Relaxed structures from a DFT study of the reaction O-H* + Ti(OtBu)4 → O-Ti(OtBu)3* + tBuOH (first ligand exchange) on hydroxylated anatase TiO2(001), with 4.7 terminal OH per nm²

They can include metastable forms and reference structures, such as a clean host or a free molecule. Learned potentials proposed many of the starting structures, and made any amorphous part.

A slab (C12H38O81Ti37), relaxed in r2SCAN+rVV10 with the first 63 atoms held:
168
Lattice="11.3252 0 0 0 11.3252 0 0 0 32.5" pbc="T T F"
H 8.209 0.358 6
H 1.219 0.565 6.51
H 5.074 3.08 6.616
O 7.602 0.597 6.709
H 11.316 2.146 6.725
O 0.296 0.587 6.818
O 3.492 0.589 6.821
H 3.692 1.567 6.768
H 7.426 2.144 6.76
O 11.254 3.138 6.787
O 4.137 3.077 6.883
O 7.269 3.125 6.881
O 0.017 5.879 7.621
O 3.733 5.895 7.627
O 7.56 5.909 7.598
O 11.28 9.149 7.622
O 3.805 9.166 7.598
O 7.571 9.197 7.658
Ti 11.31 4.165 8.206
Ti 3.755 10.856 8.22
Ti 7.536 10.867 8.233
Ti 3.772 4.221 8.28
Ti 7.527 4.213 8.252
Ti 11.322 10.812 8.269
Ti -0.001 7.499 8.414
Ti 3.772 7.538 8.405
Ti 7.549 7.511 8.417
O 5.666 11.151 8.643
O 1.909 3.917 8.657
O 9.411 4.004 8.693
O 9.453 11.131 8.65
O 5.644 4.198 8.778
O 5.663 7.532 8.775
O 9.434 7.519 8.785
O 1.884 7.566 8.78
O 1.871 10.9 8.752
O 3.765 3.738 10.233
O 7.541 3.722 10.218
O 11.323 3.737 10.187
O 7.551 11.246 10.197
O 11.315 11.25 10.237
O 3.781 11.277 10.204
O 3.774 7.502 10.328
O 7.546 7.479 10.333
O 11.324 7.494 10.337
Ti 1.874 3.714 10.639
Ti 9.431 3.734 10.633
Ti 5.655 11.305 10.639
Ti 9.438 11.298 10.65
Ti 5.659 3.75 10.664
Ti 1.887 7.501 10.727
Ti 5.658 7.518 10.728
Ti 9.437 7.509 10.728
Ti 1.89 11.271 10.658
O 1.876 1.839 11.058
O 5.665 1.846 11.06
O 9.434 1.844 11.06
O 1.883 5.615 11.093
O 5.657 5.631 11.125
O 9.435 5.617 11.103
O 1.894 9.389 11.119
O 5.66 9.404 11.093
O 9.427 9.398 11.096
O 1.885 11.289 12.644
O 5.664 11.283 12.6
O 9.445 11.301 12.644
O 1.878 3.723 12.671
O 5.66 3.728 12.693
O 9.433 3.734 12.682
O 1.886 7.498 12.698
O 5.649 7.514 12.7
O 9.427 7.522 12.661
Ti 1.882 9.405 13.043
Ti 5.662 9.409 13.032
Ti 9.436 9.423 13.03
Ti 1.885 1.839 13.108
Ti 5.668 1.826 13.073
Ti 9.463 1.875 13.108
Ti 1.87 5.583 13.115
Ti 5.645 5.587 13.127
Ti 9.423 5.62 13.092
O 3.774 9.436 13.431
O 7.548 9.42 13.43
O 11.322 9.419 13.431
O 7.567 1.828 13.512
O 3.785 1.853 13.513
O 11.313 5.623 13.531
O 0 1.855 13.55
O 3.754 5.622 13.571
O 7.528 5.617 13.55
O 5.684 1.361 14.95
O 1.918 1.555 15.039
O 9.432 6.09 14.975
O 9.436 9.349 14.98
O 1.885 9.415 14.99
O 5.662 9.421 14.982
O 9.422 1.708 15.109
O 1.837 5.774 15.113
O 5.648 5.756 15.128
Ti 3.774 9.401 15.347
Ti 7.55 9.386 15.354
Ti 11.32 9.416 15.357
Ti 3.806 1.364 15.471
Ti 7.557 1.37 15.456
Ti 3.763 6.025 15.54
Ti 7.552 6.074 15.508
Ti 11.293 6.09 15.497
Ti 0.023 1.442 15.564
O 3.758 7.722 16.092
O 0.048 7.76 16.148
O 7.612 11.034 16.136
O 11.285 11.042 16.144
O 7.493 7.759 16.161
O 3.769 11.012 16.171
O 4.079 2.492 16.813
O 7.134 2.527 16.839
O 0.2 2.47 16.949
H 3.907 3.487 16.914
H 7.627 4.001 16.91
O 7.897 4.966 16.864
O 10.807 4.982 16.9
H 6.178 2.545 17.037
H 9.833 4.9 17.006
O 3.639 4.966 17.013
H 2.853 5.038 17.652
H 2.094 0.463 18.01
H 2.453 7.558 18.233
Ti 0.358 3.624 18.453
O 1.58 5.065 18.605
H 0.031 7.247 18.714
H 8.555 1.741 18.878
H 0.673 11.238 18.907
C 1.728 0.179 18.996
H 3.738 2.052 19.09
H 3.683 6.626 19.104
H 7.454 3.957 19.191
C 2.707 7.105 19.192
O 10.106 3.856 19.262
H 2.288 10.626 19.327
O 1.154 2.436 19.512
C 1.634 6.108 19.61
C 0.283 6.813 19.682
H 9.954 1.279 19.868
C 9.004 1.816 19.869
H 2.78 7.899 19.939
C 1.911 1.325 19.984
H 10.816 6.119 19.966
C 3.372 1.751 20.071
C 9.223 3.279 20.235
C 7.916 4.059 20.172
H 3.984 0.921 20.431
H 8.098 5.119 20.357
H 0.324 7.615 20.423
H 8.334 1.338 20.588
H 3.479 2.586 20.765
H 7.222 3.686 20.928
H 2.958 4.96 20.87
C 1.994 5.466 20.945
H 1.242 4.731 21.238
H 0.334 0.656 21.315
C 1.387 0.939 21.363
H 10.835 2.926 21.627
C 9.867 3.424 21.608
H 2.059 6.225 21.728
H 1.954 0.091 21.751
H 10.008 4.48 21.85
H 1.496 1.772 22.06
H 9.23 2.978 22.375

A slab (C12H38O81Ti37), relaxed in r2SCAN+rVV10 with the first 63 atoms held:
168
Lattice="11.3252 0 0 0 11.3252 0 0 0 32.5" pbc="T T F"
H 8.209 0.358 6
H 1.219 0.565 6.51
H 5.074 3.08 6.616
O 7.602 0.597 6.709
H 11.316 2.146 6.725
O 0.296 0.587 6.818
O 3.492 0.589 6.821
H 3.692 1.567 6.768
H 7.426 2.144 6.76
O 11.254 3.138 6.787
O 4.137 3.077 6.883
O 7.269 3.125 6.881
O 0.017 5.879 7.621
O 3.733 5.895 7.627
O 7.56 5.909 7.598
O 11.28 9.149 7.622
O 3.805 9.166 7.598
O 7.571 9.197 7.658
Ti 11.31 4.165 8.206
Ti 3.755 10.856 8.22
Ti 7.536 10.867 8.233
Ti 3.772 4.221 8.28
Ti 7.527 4.213 8.252
Ti 11.322 10.812 8.269
Ti -0.001 7.499 8.414
Ti 3.772 7.538 8.405
Ti 7.549 7.511 8.417
O 5.666 11.151 8.643
O 1.909 3.917 8.657
O 9.411 4.004 8.693
O 9.453 11.131 8.65
O 5.644 4.198 8.778
O 5.663 7.532 8.775
O 9.434 7.519 8.785
O 1.884 7.566 8.78
O 1.871 10.9 8.752
O 3.765 3.738 10.233
O 7.541 3.722 10.218
O 11.323 3.737 10.187
O 7.551 11.246 10.197
O 11.315 11.25 10.237
O 3.781 11.277 10.204
O 3.774 7.502 10.328
O 7.546 7.479 10.333
O 11.324 7.494 10.337
Ti 1.874 3.714 10.639
Ti 9.431 3.734 10.633
Ti 5.655 11.305 10.639
Ti 9.438 11.298 10.65
Ti 5.659 3.75 10.664
Ti 1.887 7.501 10.727
Ti 5.658 7.518 10.728
Ti 9.437 7.509 10.728
Ti 1.89 11.271 10.658
O 1.876 1.839 11.058
O 5.665 1.846 11.06
O 9.434 1.844 11.06
O 1.883 5.615 11.093
O 5.657 5.631 11.125
O 9.435 5.617 11.103
O 1.894 9.389 11.119
O 5.66 9.404 11.093
O 9.427 9.398 11.096
O 5.648 11.285 12.604
O 9.429 11.294 12.635
O 1.877 3.723 12.672
O 5.665 3.721 12.693
O 9.43 3.723 12.68
O 1.884 7.516 12.659
O 5.669 7.514 12.701
O 9.435 7.506 12.689
O 1.888 11.295 12.658
Ti 1.887 9.416 13.041
Ti 5.661 9.408 13.033
Ti 9.432 9.412 13.031
Ti 5.653 1.827 13.078
Ti 1.879 1.862 13.105
Ti 9.418 1.861 13.097
Ti 1.886 5.617 13.085
Ti 5.686 5.586 13.127
Ti 9.432 5.597 13.128
O 3.773 9.403 13.438
O 7.546 9.408 13.427
O 11.323 9.399 13.428
O 3.76 1.84 13.532
O 7.54 1.82 13.514
O 11.307 1.816 13.541
O 0.004 5.589 13.539
O 3.786 5.615 13.527
O 7.551 5.6 13.574
O 5.663 1.408 14.974
O 1.902 6.134 14.951
O 1.885 9.411 14.994
O 9.434 9.42 14.977
O 5.663 9.474 14.982
O 1.877 1.706 15.092
O 9.391 1.667 15.084
O 5.643 5.782 15.13
O 9.465 5.875 15.079
Ti 11.322 9.418 15.348
Ti 3.775 9.424 15.361
Ti 7.547 9.397 15.353
Ti 3.78 1.405 15.503
Ti 7.526 1.38 15.492
Ti 11.316 1.442 15.505
Ti 0.03 6.115 15.49
Ti 3.772 6.112 15.459
Ti 7.565 6.037 15.587
O 3.833 7.78 16.141
O 7.529 7.77 16.144
O 11.308 11.086 16.117
O 11.306 7.803 16.158
O 7.591 11.043 16.155
O 3.727 11.054 16.168
O 3.317 4.94 16.807
O 4.086 2.507 16.869
O 7.112 2.494 16.915
O 11.187 2.553 16.926
H 3.815 3.473 16.905
H 0.191 4.022 16.898
O 0.374 5.017 16.85
H 2.354 4.933 16.994
O 7.682 5.048 17.01
H 6.144 2.563 17.056
H 10.389 2.564 17.566
H 9.423 7.133 18.015
H 10.48 0.271 18.387
Ti 7.895 3.922 18.52
O 9.281 2.643 18.636
H 10.778 6.315 18.808
H 8.8 0.07 18.91
H 4.223 4.992 18.888
C 9.948 7.004 18.962
C 9.797 0.38 19.23
H 7.263 7.478 19.213
H 0.532 2.199 19.296
O 6.357 3.49 19.324
H 10.347 7.975 19.265
H 3.926 2.529 19.366
O 8.524 5.193 19.593
C 9.762 1.821 19.727
H 5.419 5.931 19.788
C 4.691 5.123 19.862
C 8.992 6.471 20.019
H 10.133 11.04 20.029
C 11.151 2.316 20.119
C 7.793 7.403 20.164
C 4.376 2.679 20.348
C 5.368 3.835 20.306
H 11.104 3.372 20.392
H 8.13 8.402 20.451
H 7.806 1.625 20.624
H 4.885 1.757 20.637
H 3.922 5.415 20.581
C 8.81 1.946 20.907
H 7.106 7.039 20.929
H 0.198 1.75 20.975
H 3.588 2.884 21.075
H 10.554 5.605 21.231
H 8.764 2.98 21.254
C 9.701 6.274 21.353
H 6.842 4.757 21.588
H 9.155 1.321 21.733
C 6.041 4.02 21.661
H 10.065 7.23 21.734
H 6.462 3.081 22.021
H 9.021 5.843 22.091
H 5.31 4.372 22.391

A slab (C12H38O81Ti37), relaxed in r2SCAN+rVV10 with the first 63 atoms held:
168
Lattice="11.3252 0 0 0 11.3252 0 0 0 32.5" pbc="T T F"
H 8.209 0.358 6
H 1.219 0.565 6.51
H 5.074 3.08 6.616
O 7.602 0.597 6.709
H 11.316 2.146 6.725
O 0.296 0.587 6.818
O 3.492 0.589 6.821
H 3.692 1.567 6.768
H 7.426 2.144 6.76
O 11.254 3.138 6.788
O 4.137 3.077 6.883
O 7.269 3.125 6.881
O 0.017 5.879 7.621
O 3.733 5.895 7.627
O 7.56 5.909 7.598
O 11.28 9.149 7.622
O 3.805 9.166 7.598
O 7.571 9.197 7.658
Ti 11.31 4.165 8.206
Ti 3.755 10.856 8.22
Ti 7.536 10.867 8.233
Ti 3.772 4.221 8.28
Ti 7.527 4.213 8.252
Ti 11.322 10.812 8.269
Ti -0.001 7.499 8.414
Ti 3.772 7.538 8.405
Ti 7.549 7.511 8.417
O 9.453 11.131 8.65
O 5.666 11.151 8.643
O 1.91 3.917 8.657
O 9.411 4.004 8.693
O 5.644 4.198 8.778
O 5.663 7.532 8.775
O 9.434 7.519 8.785
O 1.884 7.566 8.78
O 1.871 10.9 8.752
O 3.765 3.738 10.233
O 7.541 3.722 10.218
O 11.323 3.737 10.187
O 7.551 11.246 10.197
O 11.315 11.25 10.237
O 3.781 11.277 10.204
O 3.774 7.502 10.328
O 7.546 7.479 10.333
O 11.324 7.494 10.337
Ti 1.874 3.714 10.639
Ti 9.431 3.734 10.633
Ti 5.655 11.305 10.639
Ti 9.438 11.298 10.65
Ti 5.659 3.75 10.664
Ti 1.887 7.501 10.727
Ti 5.658 7.518 10.728
Ti 9.437 7.51 10.728
Ti 1.89 11.271 10.658
O 1.876 1.839 11.058
O 5.665 1.846 11.06
O 9.434 1.844 11.06
O 1.883 5.615 11.093
O 5.657 5.632 11.125
O 9.435 5.617 11.103
O 1.894 9.389 11.119
O 5.66 9.404 11.093
O 9.427 9.398 11.096
O 1.884 11.289 12.645
O 5.662 11.283 12.599
O 9.444 11.301 12.644
O 1.878 3.723 12.671
O 5.66 3.728 12.694
O 9.432 3.734 12.681
O 1.886 7.498 12.698
O 5.65 7.514 12.701
O 9.426 7.523 12.661
Ti 1.882 9.404 13.043
Ti 5.66 9.41 13.032
Ti 9.435 9.423 13.03
Ti 1.881 1.839 13.108
Ti 5.664 1.826 13.074
Ti 9.459 1.875 13.108
Ti 1.87 5.583 13.114
Ti 5.646 5.588 13.127
Ti 9.424 5.62 13.092
O 3.773 9.436 13.432
O 7.547 9.421 13.431
O 11.321 9.419 13.431
O 7.565 1.828 13.513
O 3.784 1.855 13.514
O 11.314 5.622 13.531
O -0.001 1.856 13.55
O 3.755 5.622 13.571
O 7.529 5.617 13.551
O 5.682 1.359 14.95
O 1.916 1.554 15.039
O 9.433 6.088 14.976
O 9.435 9.35 14.98
O 1.884 9.416 14.99
O 5.661 9.421 14.983
O 9.421 1.708 15.109
O 1.838 5.775 15.113
O 5.649 5.759 15.127
Ti 3.773 9.4 15.349
Ti 7.549 9.386 15.355
Ti 11.319 9.417 15.355
Ti 3.804 1.363 15.471
Ti 7.555 1.37 15.457
Ti 3.763 6.026 15.538
Ti 7.552 6.075 15.508
Ti 11.294 6.091 15.497
Ti 0.021 1.443 15.564
O 3.755 7.722 16.094
O 0.048 7.762 16.146
O 7.611 11.034 16.138
O 11.284 11.043 16.143
O 7.494 7.76 16.161
O 3.767 11.011 16.173
O 4.079 2.49 16.814
O 7.13 2.528 16.837
O 0.198 2.471 16.949
H 3.909 3.486 16.912
H 7.626 4.002 16.909
O 7.898 4.966 16.863
O 10.815 4.986 16.904
H 6.173 2.547 17.032
H 9.841 4.903 17.012
O 3.643 4.963 17.008
H 2.859 5.031 17.651
H 2.061 0.433 18.01
H 2.545 7.521 18.267
Ti 0.363 3.619 18.456
O 1.596 5.05 18.612
H 0.104 7.271 18.697
H 8.531 1.779 18.885
H 0.632 11.23 18.908
C 1.691 0.156 18.996
H 3.72 2.013 19.083
H 7.465 4.014 19.196
H 3.73 6.554 19.162
C 2.765 7.058 19.23
O 10.115 3.869 19.267
H 2.237 10.595 19.329
O 1.146 2.42 19.513
C 1.658 6.088 19.622
C 0.325 6.827 19.668
H 9.92 1.296 19.878
C 8.979 1.848 19.878
H 10.834 6.152 19.932
C 1.89 1.3 19.983
H 2.842 7.848 19.98
C 3.357 1.709 20.065
C 9.222 3.307 20.241
C 7.928 4.11 20.176
H 3.961 0.869 20.414
H 8.128 5.167 20.359
H 0.37 7.625 20.413
H 8.3 1.383 20.596
H 3.479 2.538 20.764
H 7.228 3.749 20.933
H 2.928 4.905 20.905
C 1.975 5.434 20.962
H 1.2 4.716 21.238
H 0.313 0.646 21.32
C 1.367 0.922 21.365
H 10.826 2.928 21.635
C 9.867 3.443 21.615
H 2.042 6.189 21.748
H 1.929 0.071 21.753
H 10.027 4.497 21.854
H 1.484 1.756 22.059
H 9.221 3.01 22.381

A slab (C16H48O82Ti37), relaxed in r2SCAN+rVV10 with the first 63 atoms held:
183
Lattice="11.3252 0 0 0 11.3252 0 0 0 32.5" pbc="T T F"
H 8.209 0.358 6
H 1.219 0.565 6.51
H 5.074 3.08 6.616
O 7.602 0.597 6.709
H 11.316 2.146 6.725
O 0.296 0.587 6.818
O 3.492 0.589 6.821
H 3.692 1.567 6.768
H 7.426 2.144 6.76
O 11.254 3.138 6.787
O 4.137 3.077 6.883
O 7.269 3.125 6.881
O 0.017 5.879 7.621
O 3.733 5.895 7.627
O 7.56 5.909 7.598
O 11.28 9.149 7.622
O 3.805 9.166 7.598
O 7.571 9.197 7.658
Ti 11.31 4.165 8.206
Ti 3.755 10.856 8.22
Ti 7.536 10.867 8.233
Ti 3.772 4.221 8.28
Ti 7.527 4.213 8.252
Ti 11.322 10.812 8.269
Ti -0.001 7.499 8.414
Ti 3.772 7.538 8.405
Ti 7.549 7.511 8.417
O 5.666 11.151 8.643
O 1.909 3.917 8.657
O 9.411 4.004 8.693
O 9.453 11.131 8.65
O 5.644 4.198 8.778
O 5.663 7.532 8.775
O 9.434 7.519 8.785
O 1.884 7.566 8.78
O 1.871 10.9 8.752
O 3.765 3.738 10.233
O 7.541 3.722 10.218
O 11.323 3.737 10.187
O 7.551 11.246 10.197
O 11.315 11.25 10.237
O 3.781 11.277 10.204
O 3.774 7.502 10.328
O 7.546 7.479 10.333
O 11.324 7.494 10.337
Ti 1.874 3.714 10.639
Ti 9.431 3.734 10.633
Ti 5.655 11.305 10.639
Ti 9.438 11.298 10.65
Ti 5.659 3.75 10.664
Ti 1.887 7.501 10.727
Ti 5.658 7.518 10.728
Ti 9.437 7.509 10.728
Ti 1.89 11.271 10.658
O 1.876 1.839 11.058
O 5.665 1.846 11.06
O 9.434 1.844 11.06
O 1.883 5.615 11.093
O 5.657 5.631 11.125
O 9.435 5.617 11.103
O 1.894 9.389 11.119
O 5.66 9.404 11.093
O 9.427 9.398 11.096
O 5.646 11.286 12.605
O 9.454 11.296 12.641
O 1.879 3.722 12.674
O 5.67 3.722 12.694
O 9.419 3.726 12.678
O 1.898 7.512 12.665
O 5.66 7.517 12.699
O 9.417 7.508 12.684
O 1.874 11.292 12.659
Ti 1.887 9.412 13.04
Ti 5.658 9.409 13.031
Ti 9.431 9.415 13.029
Ti 5.655 1.827 13.084
Ti 1.88 1.858 13.117
Ti 9.438 1.866 13.102
Ti 1.887 5.61 13.087
Ti 5.667 5.587 13.123
Ti 9.422 5.6 13.12
O 3.772 9.413 13.438
O 7.545 9.419 13.424
O 11.323 9.361 13.426
O 3.767 1.843 13.535
O 7.553 1.808 13.514
O 3.78 5.611 13.531
O 11.32 5.6 13.52
O 11.315 1.842 13.559
O 7.535 5.618 13.579
O 5.669 1.423 14.979
O 1.896 6.066 14.973
O 1.883 9.404 14.996
O 9.434 9.41 14.975
O 5.663 9.458 14.983
O 1.891 1.675 15.089
O 9.409 1.709 15.096
O 5.629 5.786 15.122
O 9.446 5.875 15.061
Ti 7.547 9.4 15.348
Ti 11.32 9.383 15.339
Ti 3.774 9.418 15.359
Ti 3.787 1.402 15.513
Ti 7.544 1.382 15.483
Ti 11.316 1.444 15.548
Ti 0.007 6.08 15.47
Ti 3.765 6.095 15.481
Ti 7.552 6.054 15.564
O 3.811 7.77 16.137
O 7.531 7.769 16.137
O 7.599 11.044 16.148
O 11.308 11.079 16.076
O 11.3 7.775 16.157
O 3.74 11.045 16.167
O 0.25 4.941 16.792
O 4.075 2.473 16.909
O 7.173 2.504 16.897
O 3.378 4.946 16.877
H 3.845 3.447 16.964
H 0.087 3.962 16.967
O 7.621 5.049 17.007
O 11.309 2.43 17.063
H 6.224 2.513 17.128
H 7.549 4.058 17.051
H 2.427 4.909 17.089
H 1.631 0.209 17.883
H 0.128 2.165 18.032
H 9.965 6.175 18.304
H 1.179 6.692 18.32
H 10.371 11.307 18.281
C 1.786 0.013 18.943
H 1.985 10.269 19.06
H 2.671 0.563 19.268
C 9.949 6.529 19.333
H 9.768 7.606 19.331
H 10.785 9.947 19.328
C 10.633 11.029 19.301
C 1.105 6.949 19.375
H 0.952 8.028 19.453
O 0.368 1.845 19.559
H 3.332 2.844 19.553
H 2.994 4.576 19.71
C 0.57 0.422 19.764
H 8.776 2.022 19.838
H 9.116 6.045 19.848
H 8.599 3.783 19.861
O 0.182 4.802 19.901
H 2.045 6.7 19.871
H 4.628 3.966 19.985
C 11.266 6.212 20.028
H 9.794 11.27 19.956
C 3.567 3.745 20.124
H 7.243 2.75 20.332
C 8.33 2.859 20.378
Ti 0.325 3.257 20.785
C 0.811 0.142 21.243
H 0.927 10.392 21.398
C 11.192 6.557 21.513
H 1.714 0.64 21.597
H 3.831 1.468 21.587
C 3.242 3.552 21.602
H 10.987 7.622 21.644
H 11.293 0.484 21.848
C 8.804 2.889 21.829
O 1.849 3.26 21.751
O 10.227 3.04 21.867
H 8.912 0.736 22.012
H 8.39 5.003 22.04
H 2.99 5.664 21.975
H 10.398 5.99 21.999
H 0.81 6.323 22.011
H 5.094 2.575 22.136
C 4.021 2.37 22.171
H 4.607 5.055 22.349
C 3.542 4.82 22.392
C 8.467 1.582 22.538
H 7.386 1.432 22.573
H 7.107 3.95 22.648
C 8.189 4.071 22.571
H 3.734 2.186 23.207
H 3.251 4.695 23.436
H 8.852 1.596 23.559
H 8.604 4.144 23.577

A slab (C16H48O82Ti37), relaxed in r2SCAN+rVV10 with the first 63 atoms held:
183
Lattice="11.3252 0 0 0 11.3252 0 0 0 32.5" pbc="T T F"
H 8.209 0.358 6
H 1.219 0.565 6.51
H 5.074 3.08 6.616
O 7.602 0.597 6.709
H 11.316 2.146 6.725
O 0.296 0.587 6.818
O 3.492 0.589 6.821
H 3.692 1.567 6.768
H 7.426 2.144 6.76
O 11.254 3.138 6.787
O 4.137 3.077 6.883
O 7.269 3.125 6.881
O 0.017 5.879 7.621
O 3.733 5.895 7.627
O 7.56 5.909 7.598
O 11.28 9.149 7.622
O 3.805 9.166 7.598
O 7.571 9.197 7.658
Ti 11.31 4.165 8.206
Ti 3.755 10.856 8.22
Ti 7.536 10.867 8.233
Ti 3.772 4.221 8.28
Ti 7.527 4.213 8.252
Ti 11.322 10.812 8.269
Ti -0.001 7.499 8.414
Ti 3.772 7.538 8.405
Ti 7.549 7.511 8.417
O 5.666 11.151 8.643
O 1.909 3.917 8.657
O 9.411 4.004 8.693
O 9.453 11.131 8.65
O 5.644 4.198 8.778
O 5.663 7.532 8.775
O 9.434 7.519 8.785
O 1.884 7.566 8.78
O 1.871 10.9 8.752
O 3.765 3.738 10.233
O 7.541 3.722 10.218
O 11.323 3.737 10.187
O 7.551 11.246 10.197
O 11.315 11.25 10.237
O 3.781 11.277 10.204
O 3.774 7.502 10.328
O 7.546 7.479 10.333
O 11.324 7.494 10.337
Ti 1.874 3.714 10.639
Ti 9.431 3.734 10.633
Ti 5.655 11.305 10.639
Ti 9.438 11.298 10.65
Ti 5.659 3.75 10.664
Ti 1.887 7.501 10.727
Ti 5.658 7.518 10.728
Ti 9.437 7.509 10.728
Ti 1.89 11.271 10.658
O 1.876 1.839 11.058
O 5.665 1.846 11.06
O 9.434 1.844 11.06
O 1.883 5.615 11.093
O 5.657 5.631 11.125
O 9.435 5.617 11.103
O 1.894 9.389 11.119
O 5.66 9.404 11.093
O 9.427 9.398 11.096
O 5.653 11.288 12.61
O 9.457 11.297 12.641
O 1.872 3.719 12.674
O 5.67 3.722 12.692
O 9.426 3.726 12.678
O 1.891 7.506 12.68
O 5.657 7.517 12.697
O 9.42 7.513 12.679
O 1.875 11.291 12.653
Ti 1.883 9.408 13.038
Ti 5.665 9.41 13.026
Ti 9.434 9.418 13.026
Ti 5.664 1.834 13.082
Ti 1.882 1.851 13.112
Ti 9.445 1.871 13.099
Ti 1.876 5.6 13.105
Ti 5.66 5.591 13.124
Ti 9.416 5.608 13.117
O 3.772 9.414 13.425
O 7.55 9.416 13.42
O 11.323 9.369 13.429
O 3.772 1.843 13.527
O 7.566 1.805 13.516
O 3.771 5.608 13.54
O 11.314 5.604 13.532
O 11.317 1.834 13.561
O 7.529 5.613 13.567
O 5.68 1.476 14.983
O 9.425 5.937 15.035
O 1.886 5.955 15.026
O 1.884 9.433 14.997
O 5.665 9.444 14.973
O 9.435 9.417 14.976
O 1.894 1.644 15.078
O 9.422 1.742 15.113
O 5.631 5.793 15.11
Ti 3.778 9.416 15.334
Ti 7.549 9.407 15.344
Ti 11.319 9.402 15.344
Ti 3.797 1.407 15.497
Ti 7.555 1.402 15.487
Ti 3.764 6.073 15.5
Ti 11.308 6.09 15.491
Ti 11.322 1.45 15.552
Ti 7.545 6.071 15.555
O 3.793 7.755 16.104
O 7.518 7.786 16.143
O 3.791 11.045 16.13
O 7.59 11.06 16.133
O 11.296 11.089 16.102
O 11.316 7.796 16.158
O 4.038 2.465 16.912
O 7.194 2.513 16.917
O 0.022 5.004 16.858
H 3.861 3.452 16.963
H 0.006 4.009 16.99
H 7.559 4.072 17.046
O 3.556 4.97 16.969
O 7.627 5.063 16.992
O 0.064 2.458 17.061
H 6.249 2.519 17.157
H 2.793 5.073 17.565
H 1.807 0.182 17.654
H 0.491 2.263 17.945
H 1.809 7.091 17.85
H 10.757 0.258 18.598
C 2.215 0.055 18.654
H 3.177 0.565 18.703
H 10.88 6.412 18.772
H 2.383 10.313 18.811
H 3.261 6.982 18.877
C 2.199 7.233 18.858
H 4.771 4.431 19.104
H 2.093 8.292 19.101
H 4.947 1.923 19.361
O 1.159 2.039 19.456
O 1.637 5.008 19.537
C 11.199 0.009 19.563
H 11.256 10.246 19.635
C 1.268 0.61 19.7
C 11.254 6.694 19.755
C 1.419 6.401 19.861
H 11.07 7.759 19.913
H 6.267 4.632 20.021
C 5.182 4.541 20.108
H 6.454 2.121 20.271
H 10.541 0.369 20.356
C 5.366 2.064 20.36
Ti 1.715 3.472 20.493
H 4.795 5.466 20.539
H 10.704 6.14 20.515
H 9.859 2.52 20.573
H 9.686 4.278 20.55
H 5.115 1.197 20.974
C 4.817 3.346 20.978
C 1.821 0.355 21.097
O 3.396 3.226 21.058
H 2.84 0.729 21.185
C 9.62 3.392 21.184
H 2.998 6.476 21.345
C 1.926 6.669 21.276
H 1.829 10.606 21.294
H 8.589 3.296 21.531
H 1.749 7.713 21.544
H 1.207 0.836 21.86
O 0.592 3.587 21.898
H 1.409 6.037 22
C 5.324 3.53 22.404
C 10.573 3.491 22.372
H 6.412 3.618 22.416
H 10.373 5.638 22.594
H 10.604 1.342 22.653
H 4.898 4.436 22.84
H 5.034 2.679 23.022
C 10.464 2.246 23.247
C 10.289 4.738 23.203
H 9.279 4.697 23.616
H 9.477 2.195 23.711
H 11.219 2.27 24.034
H 11 4.81 24.028
